Simulation summary

| compound | space group | case | method | remark | result |
|---|---|---|---|---|---|
| orthorhombic perovskite YInO₃ | - | - | DFT (PBEsol) | - | hole effective mass (harmonic mean over directions) 1.188 m₀; Hill shear modulus 57.90 GPa; Young's modulus (Voigt–Reuss–Hill average) 154.7 GPa; Poisson's ratio from the Hill-averaged bulk and shear moduli 0.336; isotropic aggregate VP 5.997 km/s |
| trigonal As₂Se₃ | P3̄m1 | ultrathin sheet, 1 layer | r²SCAN+D3(BJ) | - | hole effective mass (harmonic mean over directions) 0.490 m₀ |
| cubic CaF₂ | Fm3̄m | - | DFT (LDA) | - | hole effective mass (harmonic mean over directions) 1.945 m₀ |
| monoclinic SbSeCl | C2/m | ultrathin sheet, 1 layer | r²SCAN+D3(BJ) | - | hole effective mass (harmonic mean over directions) 0.759 m₀ |
| monoclinic K₂BaCd₂Te₄ | C2/m | - | DFT (r2SCAN) | doubtful | hole effective mass (harmonic mean over directions) 0.689 m₀ |
| SnSSe | C2/m | - | r²SCAN+D3(BJ) | doubtful | hole effective mass (harmonic mean over directions) 0.482 m₀ |
| triclinic In₂Ga₂B₄AsP₇ | P1 | - | DFT (PBEsol) | doubtful: the gap is so narrow that the bands may be inverted | hole effective mass (harmonic mean over directions) 0.258 m₀ |
| Sn2Pb2GeSTe4 | Imm2 | - | DFT (r2SCAN) | - | hole effective mass (harmonic mean over directions) 0.095 m₀; median of the energy distribution of optical transitions 1.948 eV; alloy formation enthalpy from the Cm parent compounds Sn₂Ge₃STe₄ and Sn₂Pb₃STe₄ -9.304 meV/atom |